Computed values

When Ge-substituted polar orthorhombic ZrO2 (6.25% of cation sites) with plane-by-plane dopant filling of adjacent cation planes normal to the Pca2_1 c axis (stress-free, Zr30Ge2O64 cell, single domain, axis 1 the long one and 3 along the polarization as counted from fluorite) is calculated with r2SCAN+rVV10 (remark: not checked against measurements; uncertain, as one strain is very soft), the piezoelectric modulus d33 is 1.3 pm/V, the piezoelectric modulus d31 is -2.1 pm/V, the piezoelectric modulus d32 is -19.7 pm/V, the piezoelectric modulus d15 is -53.9 pm/V and the piezoelectric modulus d24 is 4.9 pm/V.

When a suspended 1.07 nm diameter [001]-oriented nanowire of NiSi (nickel monosilicide) (space group Pnma) (42 atoms per repeat, as Ni21Si21) is calculated with r2SCAN (remark: this method missed its lab check on elements' work functions; partly reconstructed from the ideal cut), the Φ is 4.60 eV.

When tetrakis(ethylmethylamido)hafnium adsorbed on a full inhibitor layer of butanal (bound by butanal → C4H7O* + ½ H2; 4.0 per nm²) on clean W(110) surface (1.48 nm² cell) is calculated with optB88-vdW//r2SCAN+rVV10 (remark: not checked against measurements), the molecular adsorption energy, E(surface + molecule) − E(surface) − E(molecule) is -0.92 eV.

We ran PBEsol ΔSCF on r2SCAN+rVV10 geometries on a surface Ru atom (bonded to H and 9 Ru, and to C of the adsorbate; level with the adsorbate-free surface's top heavy atom; one of 2 alike) beside intact adsorbed C2H4 on clean Ru(0001) surface (coverage 0.99 per nm²) and found that its Ru 3d5/2 binding energy (referenced to the Fermi level, calibrated to one measured line) is 279.77 eV and its Ru 3d5/2 binding energy shift relative to the substrate peak is -0.22 eV.

When Si at the coincidence interface of Cu(111) with C-terminated 3C-SiC(-1-1-1) (one solute atom per 0.72 nm², matched at 13:9 surface cells, rotated by 13.9°, SiC strained by -1.4% and -1.4%) is calculated with r2SCAN (remark: not checked against measurements; an idealized interface, with no sites tried inside the SiC), the ΔE_seg (free surface) for a solute moving from a bulk Cu substitutional site onto the Cu fracture surface, negative if bound is -0.43 eV.

We ran r2SCAN with HSE06 band edges on interstitial Al in ZrO2 (space group P42/nmc) (in the growth that favours it most, with chemical potentials relative to the elements of -0.51 eV for Al) (remark: a lower state may be missing; not checked against measurements) and found that its formation energy E_f of the defect with charge +3 for a Fermi level at the top of the valence band is -9.64 eV, its formation energy E_f of the defect with charge +1 for a Fermi level at the top of the valence band is 0.27 eV and its defect formation energy E^f for a mid-gap Fermi level is -1.08 eV.

We ran DLPNO-CCSD(T)/CBS//B3LYP-D4 plus ωB97M-V/SMD solvation on Si–C bond cleavage by HF in the low-k organosilicate cluster model SiF3-CH3 in aqueous solution (3 further explicit waters, etchant at 1 mol/L, associative path) (remark: this method missed its lab check) and found that its ΔG‡(25 °C, largest rise from reactants or any earlier minimum) is 150.3 kJ/mol and its log₁₀(k_TST/s⁻¹) per bond (25 °C, [etchant] = 1 M) is -13.5.

We ran LAK on r2SCAN geometries on an O atom (bonded to 2 In and 1 Ga; 3.82 Å from the defect) at interstitial H (charge +1; as a hydroxyl; nearest metals Ga at 2.5 Å, Zn at 2.6 Å, In at 2.7 Å, In at 2.9 Å and In at 3.1 Å) in a-In–Ga–Zn–O with cation ratio In:Ga:Zn = 3:1:1 (remark: such values missed their lab check; a learned potential made the glass; the sign means little, as η is near 1) and found that its ¹⁷O quadrupolar coupling constant C_Q is -3.23 MHz.

We ran ωB97M-V//ωB97X-D3(BJ) on the gas-phase dissociation IrCp⁺ → Ir⁺ + Cp (remark: not checked against measurements; includes a large, rough spin-orbit shift; a ground state's spin is unsure) and found that its dissociation energy D_0 is 5.37 eV.

When the gas-phase dissociation SbH2Ph → SbH2 + Ph is calculated with PBE0-D3(BJ)//ωB97X-D3(BJ) (remark: not checked against measurements), the D_0 is 2.74 eV.

When the reaction [C5H7O2]* + HfCp(NMe2)3 → NMe2* + [C5H7O2]Hf(C5H5)(NMe2)2* (HfCp(NMe2)3 = (cyclopentadienyl)tris(dimethylamido)hafnium) at a full inhibitor layer of acetylacetone (enol) (bound by Hacac → C5H7O2* + ½ H2; 2.7 per nm²) on bare Cu(111) (1.48 nm² cell) is calculated with rev-vdW-DF2//r2SCAN+rVV10 (remark: not checked against measurements; a product has no bond to the surface, and might desorb), the reaction energy from the separated reactants to the adsorbed products is -1.42 eV.

When a free-standing (101) film of 8 cation layers cut from polar orthorhombic (Pca21) HfO2 (polar axis c, with 1 H2O taken up on each face per 36 Å² cell) is calculated with r2SCAN+rVV10 (remark: not checked against measurements; it may have no barrier to the lower form; only metastable), the mean bond distance from O to its 3 nearest-neighbor cations at the surface the polarization points away from is 2.09 angstrom, the average net Bader charge of O with 3 cation neighbors at the P− surface is -1.30 e, the mean metal–OH distance for OH bonded to 1 metal atom at the negative polar face is 1.94 angstrom and the mean q_Bader of OH bound to 1 cation (P− surface) is -0.63 e.

When gaseous NbOCl2 (name: dichlorooxoniobium) is calculated with ωB97X-D3(BJ), the harmonic vibrational wavenumber (mode 1 of 6, in increasing order) is 27 cm⁻¹, the harmonic vibrational wavenumber (mode 2 of 6, in increasing order) is 101 cm⁻¹, the harmonic vibrational wavenumber (mode 3 of 6, in increasing order) is 215 cm⁻¹, the harmonic vibrational wavenumber (mode 4 of 6, in increasing order) is 388 cm⁻¹, the harmonic vibrational wavenumber (mode 5 of 6, in increasing order) is 463 cm⁻¹ and the harmonic vibrational wavenumber (mode 6 of 6, in increasing order) is 1074 cm⁻¹.

When substitutional Zr on the Si site neighboring a F interstitial (Zr_Si–F_i) in low quartz (silicon dioxide) (charge -1, atom: O with 1 Si at 1.58 Å and 1 Zr at 1.99 Å, 2.0 Å from the defect) is calculated with PBEsol ΔSCF on r2SCAN geometries (remark: such values missed their lab check), the O 1s core-level shift relative to the perfect crystal is -2.55 eV.

When an O atom (bonded to 1 Ga and 2 Zn at 1.84 to 1.95 Å) in gallium zinc oxide (amorphous, 1 Ga per 5 Zn) (defect-free, quenched sample 1) is calculated with r2SCAN with semicore states (remark: such values missed their lab check; a learned potential made the glass; the sign means little, as η is near 1), the ¹⁷O quadrupolar coupling constant C_Q is 3.89 MHz.

We ran TASK on a near-interfacial (V_O + N) defect in the a-Al2O3/bixbyite In2O3(001) heterostructure (0.0 Å into the bixbyite In2O3 from interface 1) (remark: one site in one model; includes a wider rearrangement of the stack; the same calculation in HSE06 missed its lab check) and found that its E(+3/+2) − E_V in bixbyite In2O3 is 0.93 eV, its E(+3/0) − E_V in bixbyite In2O3 is 0.73 eV and its E(+2/0) − E_V in bixbyite In2O3 is 0.64 eV.